Relaxed structures from a DFT study of Ag on Ge's site at the 30° Shockley partial in Ge (Fd-3m)

They can include metastable forms and reference structures, such as a clean host or a free molecule. Learned potentials proposed many of the starting structures, and made any amorphous part.

The defect in the perfect supercell (AgGe575, net moment 1 μB), relaxed in r2SCAN:
576
Lattice="20.8635 -19.6703 0 20.8635 19.6703 0 0 0 16.0607" pbc="T T T"
Ge 20.863 -17.213 -0.001
Ge 23.181 -16.396 0.001
Ge 16.227 -13.931 -0.001
Ge 23.178 -13.937 0.003
Ge 18.546 -13.112 0
Ge 25.495 -13.121 0.005
Ge 18.545 -10.653 0.001
Ge 25.491 -10.663 0.009
Ge 13.908 -9.835 -0.001
Ge 20.863 -9.834 0.003
Ge 27.807 -9.846 0.01
Ge 13.91 -7.376 0
Ge 20.864 -7.376 0.002
Ge 27.798 -7.389 0.023
Ge 9.272 -6.557 -0.002
Ge 16.227 -6.556 0.001
Ge 23.184 -6.557 0.004
Ge 30.12 -6.589 0.009
Ge 9.274 -4.099 -0.001
Ge 16.229 -4.097 0.001
Ge 23.187 -4.099 0.002
Ge 11.592 -3.279 0
Ge 18.547 -3.277 0.002
Ge 25.507 -3.282 0
Ge 4.635 -0.823 -0.001
Ge 11.592 -0.82 0.001
Ge 18.547 -0.818 0.001
Ge 25.505 -0.823 0
Ge 6.954 -0.005 0.001
Ge 13.91 0.001 0.002
Ge 20.865 0.001 0.001
Ge 6.952 2.452 0.003
Ge 13.908 2.46 0.003
Ge 20.863 2.46 0
Ge 9.27 3.269 0.005
Ge 16.224 3.285 0
Ge 23.182 3.278 -0.001
Ge 9.267 5.725 0.007
Ge 16.22 5.746 0
Ge 23.179 5.737 -0.001
Ge 11.585 6.544 0.012
Ge 18.538 6.563 0
Ge 11.581 8.998 0.009
Ge 13.892 9.842 0.027
Ge 13.825 12.289 0.061
Ge 19.704 -16.392 2.006
Ge 19.703 -13.934 2.008
Ge 26.656 -13.938 2.012
Ge 15.068 -13.112 2.006
Ge 22.02 -13.115 2.01
Ge 15.067 -10.653 2.007
Ge 22.018 -10.657 2.012
Ge 28.973 -10.661 2.016
Ge 10.43 -9.835 2.005
Ge 17.386 -9.834 2.009
Ge 24.334 -9.838 2.015
Ge 10.433 -7.377 2.005
Ge 17.387 -7.375 2.009
Ge 24.329 -7.38 2.018
Ge 31.284 -7.378 2.028
Ge 12.751 -6.557 2.007
Ge 19.705 -6.555 2.01
Ge 26.643 -6.562 2.024
Ge 5.796 -4.1 2.005
Ge 12.752 -4.098 2.008
Ge 19.707 -4.097 2.01
Ge 26.669 -4.104 2.006
Ge 33.612 -4.109 1.995
Ge 8.114 -3.281 2.007
Ge 15.07 -3.278 2.009
Ge 22.026 -3.278 2.009
Ge 28.995 -3.293 1.994
Ge 35.928 -3.282 1.996
Ge 1.16 -0.821 2.005
Ge 8.114 -0.823 2.009
Ge 15.07 -0.819 2.009
Ge 22.025 -0.819 2.008
Ge 28.985 -0.831 2.002
Ge 35.933 -0.822 2.001
Ge 3.478 -0.003 2.007
Ge 10.432 -0.004 2.01
Ge 17.387 0.002 2.008
Ge 24.344 -0.002 2.006
Ge 31.302 -0.008 1.995
Ge 38.25 0 2.002
Ge 3.477 2.455 2.009
Ge 10.431 2.453 2.012
Ge 17.385 2.462 2.008
Ge 24.342 2.457 2.007
Ge 31.299 2.455 1.999
Ge 38.25 2.458 2.005
Ge 5.794 3.274 2.01
Ge 12.749 3.271 2.014
Ge 19.703 3.281 2.008
Ge 26.66 3.276 2.005
Ge 33.615 3.28 2.003
Ge 12.748 5.728 2.017
Ge 19.701 5.74 2.006
Ge 26.658 5.734 2.005
Ge 33.613 5.739 2.005
Ge 15.065 6.545 2.018
Ge 8.11 6.551 2.014
Ge 22.019 6.558 2.006
Ge 28.976 6.556 2.003
Ge 15.06 9.001 2.024
Ge 22.017 9.017 2.003
Ge 28.976 9.014 2.004
Ge 10.427 9.832 2.016
Ge 17.371 9.841 2.004
Ge 24.337 9.834 2.005
Ge 17.366 12.301 1.991
Ge 24.338 12.293 2.002
Ge 19.693 13.115 1.999
Ge 26.657 13.112 2.004
Ge 19.703 15.572 2.001
Ge 22.022 16.391 2.003
Ge 33.606 -6.569 2.064
Ge 20.863 -17.213 4.014
Ge 23.181 -16.393 4.016
Ge 16.226 -13.933 4.014
Ge 23.18 -13.935 4.017
Ge 18.544 -13.113 4.016
Ge 25.498 -13.116 4.019
Ge 11.59 -10.654 4.013
Ge 18.543 -10.655 4.017
Ge 25.497 -10.658 4.021
Ge 13.908 -9.834 4.015
Ge 20.86 -9.835 4.019
Ge 27.814 -9.838 4.023
Ge 13.909 -7.376 4.015
Ge 20.859 -7.377 4.021
Ge 27.809 -7.38 4.027
Ge 9.273 -6.558 4.013
Ge 16.228 -6.555 4.017
Ge 23.175 -6.556 4.024
Ge 30.126 -6.562 4.032
Ge 9.274 -4.1 4.014
Ge 16.229 -4.097 4.017
Ge 23.187 -4.098 4.017
Ge 30.139 -4.103 4.015
Ge 37.088 -4.096 4.005
Ge 4.637 -3.28 4.013
Ge 11.592 -3.28 4.016
Ge 18.548 -3.276 4.017
Ge 25.507 -3.281 4.014
Ge 32.455 -3.278 4
Ge 4.638 -0.822 4.014
Ge 11.593 -0.822 4.017
Ge 18.547 -0.817 4.017
Ge 25.504 -0.822 4.014
Ge 32.455 -0.82 4.007
Ge 39.409 -0.82 4.01
Ge 0 -0.001 4.012
Ge 6.955 -0.002 4.016
Ge 13.911 -0.003 4.018
Ge 20.866 0.001 4.016
Ge 27.824 -0.006 4.01
Ge 34.773 0 4.007
Ge 6.955 2.456 4.018
Ge 13.91 2.455 4.021
Ge 20.863 2.46 4.016
Ge 27.82 2.453 4.011
Ge 34.773 2.459 4.011
Ge 9.272 3.276 4.019
Ge 16.229 3.273 4.021
Ge 23.182 3.278 4.015
Ge 30.137 3.276 4.008
Ge 37.09 3.279 4.012
Ge 9.272 5.734 4.021
Ge 16.228 5.729 4.024
Ge 23.18 5.737 4.013
Ge 30.136 5.736 4.01
Ge 11.589 6.554 4.022
Ge 18.542 6.559 4.015
Ge 25.498 6.555 4.013
Ge 32.453 6.558 4.012
Ge 11.585 9.013 4.024
Ge 18.539 9.019 4.012
Ge 25.497 9.013 4.012
Ge 13.904 9.831 4.027
Ge 20.858 9.837 4.012
Ge 27.815 9.834 4.012
Ge 13.909 12.287 4.048
Ge 20.86 12.294 4.007
Ge 27.819 12.292 4.01
Ge 16.222 13.115 4.008
Ge 23.18 13.113 4.009
Ge 23.182 15.571 4.011
Ge 18.544 16.391 4.008
Ge 19.704 -16.392 6.021
Ge 19.704 -13.933 6.023
Ge 26.659 -13.934 6.026
Ge 15.067 -13.111 6.021
Ge 22.021 -13.114 6.024
Ge 15.067 -10.653 6.022
Ge 22.021 -10.656 6.026
Ge 28.976 -10.655 6.03
Ge 10.43 -9.835 6.021
Ge 17.385 -9.833 6.024
Ge 24.339 -9.836 6.028
Ge 10.431 -7.376 6.021
Ge 17.385 -7.375 6.026
Ge 24.338 -7.378 6.03
Ge 31.291 -7.377 6.037
Ge 12.75 -6.557 6.023
Ge 19.703 -6.554 6.028
Ge 26.655 -6.558 6.033
Ge 33.606 -6.552 6.022
Ge 5.798 -4.1 6.019
Ge 12.751 -4.099 6.023
Ge 19.708 -4.096 6.025
Ge 26.662 -4.1 6.025
Ge 33.612 -4.094 6.01
Ge 8.116 -3.28 6.021
Ge 15.07 -3.279 6.025
Ge 22.028 -3.278 6.026
Ge 28.981 -3.281 6.023
Ge 35.932 -3.277 6.014
Ge 1.161 -0.819 6.019
Ge 8.116 -0.822 6.023
Ge 15.07 -0.82 6.026
Ge 22.026 -0.819 6.024
Ge 28.98 -0.822 6.021
Ge 35.932 -0.818 6.015
Ge 3.479 -0.001 6.021
Ge 10.433 -0.002 6.024
Ge 17.388 -0.001 6.027
Ge 24.345 -0.002 6.023
Ge 31.295 0.004 6.013
Ge 38.25 0.001 6.018
Ge 3.478 2.458 6.023
Ge 10.433 2.457 6.026
Ge 17.388 2.458 6.029
Ge 24.342 2.457 6.022
Ge 31.295 2.462 6.016
Ge 38.25 2.459 6.019
Ge 5.796 3.277 6.025
Ge 12.75 3.277 6.027
Ge 19.704 3.28 6.024
Ge 26.661 3.273 6.021
Ge 33.614 3.281 6.017
Ge 12.748 5.736 6.03
Ge 19.702 5.74 6.024
Ge 26.658 5.733 6.021
Ge 33.613 5.739 6.019
Ge 8.113 6.556 6.028
Ge 15.067 6.553 6.029
Ge 22.021 6.557 6.022
Ge 28.975 6.556 6.018
Ge 15.066 9.01 6.032
Ge 22.019 9.015 6.021
Ge 28.976 9.015 6.019
Ge 10.43 9.835 6.032
Ge 17.381 9.839 6.022
Ge 24.338 9.834 6.02
Ge 17.392 12.298 6.012
Ge 24.344 12.292 6.015
Ge 19.708 13.116 6.016
Ge 26.661 13.112 6.018
Ge 19.706 15.575 6.016
Ge 22.024 16.392 6.018
Ge 20.865 -17.211 8.028
Ge 23.183 -16.392 8.03
Ge 16.227 -13.931 8.028
Ge 23.182 -13.933 8.031
Ge 18.545 -13.112 8.03
Ge 25.5 -13.114 8.034
Ge 11.59 -10.653 8.028
Ge 18.544 -10.653 8.031
Ge 25.5 -10.655 8.035
Ge 13.908 -9.833 8.03
Ge 20.863 -9.834 8.033
Ge 27.818 -9.836 8.039
Ge 13.909 -7.375 8.031
Ge 20.864 -7.376 8.035
Ge 27.818 -7.377 8.04
Ge 9.272 -6.558 8.029
Ge 16.226 -6.555 8.033
Ge 23.183 -6.556 8.037
Ge 30.136 -6.558 8.047
Ge 9.274 -4.099 8.03
Ge 16.23 -4.097 8.032
Ge 23.188 -4.099 8.035
Ge 30.142 -4.1 8.031
Ge 37.092 -4.092 8.021
Ge 4.64 -3.278 8.027
Ge 11.592 -3.279 8.031
Ge 18.548 -3.278 8.034
Ge 25.508 -3.281 8.036
Ge 32.456 -3.268 8.014
Ge 4.64 -0.82 8.028
Ge 11.592 -0.821 8.032
Ge 18.548 -0.819 8.034
Ge 25.504 -0.822 8.032
Ge 32.455 -0.811 8.019
Ge 39.411 -0.818 8.025
Ge 0.002 0.001 8.027
Ge 6.957 0 8.03
Ge 13.91 0 8.033
Ge 20.866 0.001 8.033
Ge 27.823 -0.006 8.032
Ge 34.774 0.004 8.023
Ge 6.957 2.458 8.032
Ge 13.909 2.459 8.035
Ge 20.864 2.46 8.032
Ge 27.82 2.454 8.03
Ge 34.774 2.462 8.024
Ge 9.274 3.278 8.033
Ge 16.226 3.28 8.036
Ge 23.183 3.278 8.031
Ge 30.135 3.283 8.023
Ge 37.092 3.282 8.026
Ge 9.273 5.737 8.036
Ge 16.225 5.741 8.038
Ge 23.18 5.736 8.031
Ge 30.135 5.74 8.026
Ge 11.591 6.559 8.037
Ge 18.542 6.561 8.032
Ge 25.499 6.555 8.029
Ge 32.453 6.559 8.026
Ge 11.588 9.018 8.04
Ge 18.54 9.02 8.032
Ge 25.498 9.014 8.029
Ge 13.906 9.84 8.036
Ge 20.86 9.837 8.029
Ge 27.816 9.833 8.028
Ge 13.916 12.296 7.996
Ge 20.875 12.295 8.019
Ge 27.817 12.292 8.028
Ge 16.23 13.119 8.017
Ge 23.189 13.114 8.023
Ge 23.187 15.572 8.024
Ge 18.548 16.394 8.023
Ge 19.707 -16.389 10.035
Ge 19.705 -13.931 10.037
Ge 26.66 -13.934 10.041
Ge 15.069 -13.11 10.035
Ge 22.023 -13.113 10.039
Ge 15.068 -10.652 10.037
Ge 22.022 -10.655 10.04
Ge 28.98 -10.655 10.046
Ge 10.43 -9.835 10.037
Ge 17.386 -9.833 10.039
Ge 24.34 -9.836 10.042
Ge 10.431 -7.377 10.037
Ge 17.387 -7.375 10.04
Ge 24.344 -7.379 10.046
Ge 12.749 -6.556 10.039
Ge 19.705 -6.556 10.042
Ge 33.625 -6.549 9.981
Ge 5.796 -4.1 10.035
Ge 12.751 -4.098 10.039
Ge 19.708 -4.097 10.041
Ge 26.672 -4.103 10.045
Ge 33.613 -4.089 10.016
Ge 8.114 -3.28 10.037
Ge 15.069 -3.278 10.04
Ge 22.027 -3.278 10.042
Ge 35.934 -3.273 10.03
Ge 1.165 -0.817 10.033
Ge 8.115 -0.821 10.038
Ge 15.069 -0.819 10.041
Ge 22.026 -0.819 10.04
Ge 28.986 -0.828 10.04
Ge 35.936 -0.815 10.028
Ge 3.482 0.001 10.035
Ge 10.433 -0.001 10.039
Ge 17.387 0.002 10.041
Ge 24.345 -0.002 10.04
Ge 31.296 0.011 10.025
Ge 38.253 0.005 10.032
Ge 3.48 2.459 10.037
Ge 10.432 2.458 10.04
Ge 17.386 2.462 10.043
Ge 24.342 2.457 10.039
Ge 31.296 2.468 10.03
Ge 38.253 2.463 10.033
Ge 5.797 3.278 10.039
Ge 12.75 3.279 10.042
Ge 19.704 3.281 10.04
Ge 26.661 3.276 10.037
Ge 33.614 3.284 10.031
Ge 12.748 5.74 10.046
Ge 19.701 5.74 10.041
Ge 26.658 5.735 10.037
Ge 33.614 5.742 10.034
Ge 8.114 6.557 10.043
Ge 15.062 6.569 10.046
Ge 22.02 6.558 10.038
Ge 28.976 6.555 10.036
Ge 22.018 9.017 10.038
Ge 28.976 9.014 10.037
Ge 10.433 9.84 10.05
Ge 17.376 9.847 10.039
Ge 24.337 9.835 10.036
Ge 17.405 12.305 10.016
Ge 24.339 12.293 10.036
Ge 19.719 13.119 10.023
Ge 26.657 13.112 10.036
Ge 19.715 15.577 10.028
Ge 22.03 16.395 10.031
Ge 31.306 -7.371 10.054
Ge 26.667 -6.561 10.051
Ge 28.996 -3.291 10.052
Ge 15.054 9.035 10.055
Ge 20.867 -17.207 12.043
Ge 23.184 -16.391 12.044
Ge 16.229 -13.927 12.043
Ge 23.182 -13.933 12.046
Ge 18.548 -13.11 12.045
Ge 25.5 -13.116 12.048
Ge 11.59 -10.654 12.044
Ge 18.546 -10.652 12.046
Ge 25.498 -10.657 12.049
Ge 13.908 -9.834 12.045
Ge 20.865 -9.834 12.048
Ge 13.909 -7.376 12.046
Ge 20.865 -7.376 12.049
Ge 9.271 -6.557 12.045
Ge 16.227 -6.556 12.047
Ge 9.274 -4.099 12.045
Ge 16.229 -4.097 12.047
Ge 23.188 -4.098 12.049
Ge 37.108 -4.085 12.033
Ge 4.637 -3.28 12.043
Ge 11.591 -3.279 12.046
Ge 18.547 -3.277 12.048
Ge 25.508 -3.282 12.05
Ge 32.48 -3.264 12.039
Ge 4.638 -0.821 12.044
Ge 11.592 -0.82 12.047
Ge 18.547 -0.818 12.048
Ge 25.506 -0.823 12.047
Ge 32.462 -0.803 12.028
Ge 39.418 -0.811 12.038
Ge 0.007 0.005 12.04
Ge 6.956 -0.002 12.045
Ge 13.909 0.001 12.048
Ge 20.865 0.001 12.047
Ge 27.825 -0.005 12.046
Ge 34.78 0.012 12.036
Ge 6.955 2.456 12.047
Ge 13.909 2.461 12.05
Ge 20.863 2.46 12.047
Ge 27.821 2.454 12.044
Ge 34.777 2.47 12.037
Ge 9.274 3.278 12.047
Ge 16.224 3.285 12.05
Ge 23.182 3.279 12.046
Ge 30.138 3.276 12.043
Ge 37.096 3.286 12.041
Ge 23.18 5.737 12.046
Ge 30.137 5.736 12.044
Ge 18.539 6.564 12.047
Ge 25.498 6.556 12.044
Ge 32.454 6.557 12.043
Ge 18.535 9.024 12.048
Ge 25.497 9.014 12.044
Ge 20.855 9.839 12.044
Ge 27.815 9.834 12.044
Ge 20.855 12.298 12.044
Ge 27.817 12.293 12.044
Ge 13.896 12.383 11.984
Ge 16.223 13.124 12.01
Ge 23.176 13.113 12.044
Ge 23.182 15.572 12.042
Ge 18.558 16.401 12.032
Ge 27.818 -9.841 12.055
Ge 27.839 -7.381 12.059
Ge 23.185 -6.557 12.051
Ge 30.182 -6.583 12.099
Ge 30.169 -4.118 12.06
Ge 9.272 5.736 12.051
Ge 16.22 5.747 12.053
Ge 11.59 6.565 12.052
Ge 11.587 9.028 12.063
Ge 13.888 9.908 12.059
Ag 33.601 -6.553 14.049
Ge 33.707 -4.071 13.994
Ge 35.973 -3.215 14.034
Ge 1.157 -0.824 14.05
Ge 35.965 -0.768 14.042
Ge 31.305 -0.009 14.046
Ge 38.277 0.031 14.046
Ge 31.3 2.454 14.05
Ge 38.265 2.482 14.049
Ge 33.616 3.278 14.049
Ge 17.349 12.306 14.043
Ge 19.679 13.115 14.048
Ge 19.7 15.573 14.046
Ge 22.019 16.389 14.049
Ge 19.717 -16.378 14.051
Ge 26.641 -13.957 14.057
Ge 19.71 -13.923 14.053
Ge 15.069 -13.113 14.051
Ge 22.028 -13.109 14.055
Ge 15.068 -10.653 14.053
Ge 22.025 -10.652 14.056
Ge 28.938 -10.703 14.065
Ge 10.43 -9.835 14.052
Ge 17.386 -9.834 14.054
Ge 24.343 -9.835 14.058
Ge 31.298 -7.466 14.119
Ge 10.432 -7.377 14.052
Ge 17.387 -7.375 14.055
Ge 24.346 -7.377 14.058
Ge 12.75 -6.557 14.053
Ge 19.705 -6.556 14.056
Ge 26.669 -6.562 14.062
Ge 5.796 -4.099 14.051
Ge 12.751 -4.098 14.054
Ge 19.708 -4.097 14.055
Ge 26.671 -4.103 14.056
Ge 8.114 -3.28 14.052
Ge 15.069 -3.278 14.055
Ge 22.026 -3.279 14.055
Ge 28.993 -3.29 14.054
Ge 8.114 -0.821 14.053
Ge 15.069 -0.819 14.055
Ge 22.026 -0.82 14.055
Ge 28.986 -0.829 14.051
Ge 3.474 -0.008 14.052
Ge 10.432 -0.001 14.055
Ge 17.387 0.003 14.055
Ge 24.345 -0.002 14.053
Ge 3.47 2.448 14.053
Ge 10.431 2.458 14.056
Ge 17.385 2.462 14.055
Ge 24.342 2.457 14.053
Ge 5.786 3.26 14.055
Ge 12.748 3.281 14.057
Ge 19.703 3.282 14.054
Ge 26.661 3.276 14.052
Ge 12.745 5.741 14.059
Ge 19.7 5.741 14.054
Ge 26.658 5.735 14.052
Ge 33.614 5.738 14.05
Ge 8.092 6.52 14.06
Ge 15.056 6.58 14.056
Ge 22.018 6.559 14.052
Ge 28.976 6.555 14.05
Ge 15.043 9.048 14.059
Ge 22.016 9.018 14.052
Ge 28.976 9.014 14.051
Ge 10.379 9.78 14.071
Ge 17.368 9.848 14.052
Ge 24.336 9.835 14.051
Ge 24.338 12.294 14.05
Ge 26.657 13.113 14.051
Ge 30.164 -4.125 16.048
Ge 37.083 -4.099 16.045
Ge 32.493 -3.317 16.01
Ge 32.467 -0.839 16.048
Ge 16.156 13.108 16.046
Ge 11.59 -10.655 16.059
Ge 4.635 -3.281 16.058
Ge 39.41 -0.82 16.056
Ge 0.001 -0.002 16.059
Ge 27.825 -0.006 16.057
Ge 34.779 0 16.052
Ge 27.82 2.453 16.058
Ge 34.775 2.461 16.057
Ge 30.137 3.275 16.056
Ge 37.094 3.281 16.058
Ge 30.137 5.735 16.057
Ge 25.498 6.556 16.059
Ge 32.454 6.556 16.058
Ge 18.534 9.022 16.057
Ge 25.497 9.014 16.058
Ge 20.854 9.838 16.058
Ge 27.815 9.834 16.058
Ge 20.852 12.297 16.052
Ge 27.818 12.293 16.058
Ge 23.174 13.113 16.056
Ge 23.18 15.571 16.056
Ge 18.54 16.389 16.055
